Computed values

PBEsol ΔSCF on r2SCAN+rVV10 geometries run on O-covered Mo(110) (0.50 ML, threefold sites, 2×1), surface Mo atom (bonded to O and 10 Mo, and to Cl of the adsorbate; 1.1 Å below the adsorbate-free surface's top heavy atom; one of 4 alike) beside reacted Si2Cl6 (split into Cl4Si2 (on O) and 2 × Cl (on Mo)), coverage 0.89 per nm² (remark: its lab check passed, but had no case like this; other products may be lower) finished: Mo 3d5/2 binding energy (referenced to the Fermi level, calibrated to one measured line) = 228.07 eV, Mo 3d5/2 CLS relative to the substrate component = 0.18 eV